Simulation summary

- orthorhombic V-Mn-Al compound V$_6$MnAl (No. 38): r²SCAN formation energy per atom -0.10 eV per atom
- hexagonal Cs$_6$CrAs$_4$ (cesium chromium arsenide) (No. 186): r2SCAN+rVV10 formation energy per atom -0.50 eV per atom
- triclinic C$_8$H$_8$CuF$_6$N$_4$Sb (No. 2): r2SCAN+rVV10 formation energy per atom -0.66 eV per atom
- Tl2BaRuF8 (P2/m): r²SCAN formation energy per atom -2.53 eV per atom